{"formula": "monoclinic RbCuPdSe5", "sg": "P21/m", "xc": "AMSET (r2SCAN's bands fitted to HSE06's, with spin-orbit coupling)", "electron drift mobility μ computed using AMSET at a carrier density of 10¹⁹ cm⁻³ and 300 K [cm²/(V s)]": 19, "Fröhlich scattering rate for electrons in the pristine material at room temperature [per ps]": 122.3, "relative contribution of polar optical phonons to electron scattering in the pure crystal at room temperature [%]": 99}